Crystal; Symmetry; Case; Theory; Remark; Result; observed
AlY₂N₃; Immm; (010)-plane biaxial strain: +2.4%, cell clamped out of plane; r²SCAN; -; "lowest optical phonon at the zone centre (negative if imaginary) -293.3 cm⁻¹; mean electronic relative permittivity 7.685; long-wavelength refractive index (mean over directions) 2.772"; -
Al₃NO₃; R3̄m; -; r²SCAN; -; "lattice constant a 5.617 Å; lattice constant c 13.95 Å; density 3.735 g/cm³; mean distance to the nearest neighbour 1.849 Å"; Al3NO3 (cubic, Fd-3m): density = 3.78 g/cm³ (calculated from lattice parameter)
CaZn2As2; P-3m1; -; GGA-PBEsol; without LO-TO splitting; highest zone-center phonon 215 cm⁻¹; -
iron chromium sulfide (FeCr₂S₄); C2/m; at a pressure of 3 GPa; r²SCAN; -; lowest optical phonon at the zone centre (negative if imaginary) 123.4 cm⁻¹; -
Ga₃RuMg₂; R3̄m; -; PET-OMat-S (machine-learned potential); -; bulk modulus 94 GPa; -
MoAl₂Ba₃O₉; P3̄m1; at a pressure of 6 GPa; r²SCAN; without LO-TO splitting; highest zone-center phonon 774 cm⁻¹; -
Cu₂B₂STeSe₂; C2; -; GGA-PBEsol; -; volume 17 Å³ per atom; -
NiGe; P63/mmc; -; r²SCAN; -; lowest optical phonon at the zone centre (negative if imaginary) 168.8 cm⁻¹; -
MnCo; Pm-3m; -; GGA-PBEsol; -; "density of states within about 0.2 eV of the Fermi level 0.900 states/eV per atom; mean Fermi velocity 3.222 10⁵ m/s; spin polarisation near the Fermi level 81.13 %; largest spin moment on one atom 2.732 μB"; -
Mg₂SeTe; P4/mmm; -; LAK; -; computed band gap 1.3 eV; -
CuAg; I41/amd; -; r²SCAN; -; volume 14 Å³ per atom; -
B2 CoAl; Pm-3m; +3% biaxial strain in the (111) plane; r²SCAN; -; lowest optical phonon at the zone centre (negative if imaginary) 299.7 cm⁻¹; -
Al₂CuPt₃Y₂; P3m1; -; r²SCAN; -; formation energy -1.1 eV per atom; -
Sn₂Ge₂SSe₃; Pm; +3% (001) biaxial strain; r2SCANh+SOC; -; computed smallest direct gap 1.672 eV; -
Ti3Ir2CoAl3; P-62m; -; r²SCAN; without LO-TO splitting; highest zone-center phonon 390 cm⁻¹; -
SnNi₈; I4/mmm; -3% (001) biaxial strain; r2SCAN+SOC; -; "density of states within about 0.2 eV of the Fermi level 1.081 states/eV per atom; largest spin moment on one atom 0.547 μB; largest orbital moment on one atom, in size 0.031 μB"; -